## strontium calcium tin telluride SrCa2SnTe4 [P2/m, #10]
r²SCAN+rVV10 results
principal component of the electric field gradient at the strontium site: -0.35 ×10²¹ V/m²
η of the EFG at Sr: 0.21
size of the Sr NMR quadrupolar coupling C_Q: 2.57 MHz
maximum strontium nuclear quadrupole resonance (NQR) frequency: 0.426 MHz
principal component of the electric field gradient at the tin site: -0.79 ×10²¹ V/m²
η of the EFG at Sn: 0.20

## gold antimonide Au3Sb [Pm-3m, #221]
r2SCAN results
formation energy: 0.12 eV atom⁻¹